Calculated properties

| Crystal | Method | Remark | Density ρ of the insulating film [g/cm3] | Insulator's high-frequency relative permittivity ε∞ |
|---|---|---|---|---|
| GaP/a-Al0.8Ca0.2O1.4 interface | r2SCAN meta-GGA | a learned potential made the glass; this method failed its lab check | 2.839 | 2.676 |
| amorphous TiO2 on InAlAs2 | r2SCAN meta-GGA | a learned potential made the glass; this method failed its lab check | 3.211 | 4.547 |